r2SCAN predicts that ThNi5 (space group P6/mmm) has a bare Drude plasma energy of 3.77 eV, a minimum unscreened plasma energy over polarizations of 3.49 eV, a position of the lowest plasmon resonance of 9.44 eV, a localized surface plasmon resonance quality factor −ε_1/ε_2 at 633 nm of 0.27, a solar absorptance α_s (opaque) of 36 % and a daylight transmission at 10 nm thickness of 18 %.

r2SCAN predicts that Sr₂Au₂Ge₃ (space group Cmcm, #63) has a bare Drude plasma energy of 3.46 eV, a minimum unscreened plasma energy over polarizations of 2.69 eV, a position of the lowest plasmon resonance of 12.89 eV, a solar absorptance α_s (opaque) of 50 %, a daylight transmission at 10 nm thickness of 24 % and a width of the hyperbolic frequency range of 0.00 eV.

r2SCAN gives LuPdIn (space group P6̄2m, #189) a bare Drude plasma energy of 4.06 eV, a minimum unscreened plasma energy over polarizations of 3.31 eV, a position of the lowest plasmon resonance of 6.82 eV, a localized surface plasmon resonance quality factor −ε_1/ε_2 at 633 nm of 0.12, a solar absorptance α_s (opaque) of 43 % and a daylight transmission at 10 nm thickness of 27 %.

r2SCAN gives La₂Pd₁₂Si₇ (space group P3̄, #147) a bare Drude plasma energy of 2.50 eV, a minimum unscreened plasma energy over polarizations of 2.24 eV, a position of the lowest plasmon resonance of 16.24 eV, a localized surface plasmon resonance quality factor −ε_1/ε_2 at 633 nm of 0.18, a solar absorptance α_s (opaque) of 42 % and a daylight transmission at 10 nm thickness of 30 %.